At the HSE06 hybrid DFT level, a silicon atom occupying an oxygen lattice site in MgAl2O4 spinel (Fd-3m, no. 227) (remark: this charge state isn't settled) shows a distance between Si and its nearest neighbor Mg in the 0 charge state of 2.34 Å, a Si displacement from the ideal lattice site, charge state 0 of 0.60 Å, a distance between Si and its nearest neighbor Al in the -1 charge state of 2.30 Å, a Si displacement from the ideal lattice site, charge state -1 of 0.52 Å, a distance between Si and its nearest neighbor Al in the -2 charge state of 2.25 Å and a Si displacement from the ideal lattice site, charge state -2 of 0.47 Å.